Computed values

With HSE06-D3(BJ)//r2SCAN+rVV10 with a ωB97M-V cluster correction, we obtain for the etch step (*O)3SiF + HF(g) + HF(g) → (*O)2SiF2 + *OH + HF(g) (HF breaking the Si-O back bond, with a second HF as the proton's relay) on α-cristobalite SiO2(101) with 4.9 × 10¹⁴ NH2 cm⁻² (computational cell spanning 1.63 nm² in the surface plane) (remark: not checked against measurements; the surface is metastable, as it has a lower form) a co-adsorption energy of both molecules before reaction (negative if bound) of -1.12 eV, a reaction energy (from the separated reactants to the separated products) of 0.27 eV and a reaction energy (from the separated reactants to the adsorbed products, before desorption) of -0.27 eV. With rev-vdW-DF2//r2SCAN+rVV10, we obtain for the etch step (*Ge)(*GeH)2Ge(OH) + H2O(g) + NH3(g) → (*GeH)2Ge(OH)2 + *GeH + NH3(g) (H2O breaking the Ge-Ge back bond, with NH3 as the proton's relay) on Ge(110), with one H on each top Ge atom (1.36 nm² cell) (remark: not checked against measurements) a co-adsorption energy of both molecules before reaction (negative if bound) of -0.85 eV, a reaction energy (from the separated reactants to the separated products) of 0.31 eV, a reaction energy (from the separated reactants to the adsorbed products, before desorption) of 0.14 eV and a desorption energy of the gaseous product of 0.17 eV. With RPBE//r2SCAN+rVV10, we obtain for the etch step (*N)3Si(NH2) + HF(g) + NH3(g) → (*N)3SiF + NH3(g) + NH3(g) (HF replacing NH2, with NH3 as the proton's relay) on amorphous Si3N4 surface terminated with 4.3 NH2 and 4.3 NH per nm² (at the silicon atom originally bound to nitrogen at 1.73, 1.73, 1.79 and 1.79 Å, with the 1.73 Å bond being cleaved, 1.16 nm² slab model) (remark: not checked against measurements; a proton is already shared or passed in the adsorbed state; one patch of a glass that a learned potential made; one site of one small amorphous model; the surface is metastable, as it has a lower form) a co-adsorption energy of both molecules before reaction (negative if bound) of -0.65 eV.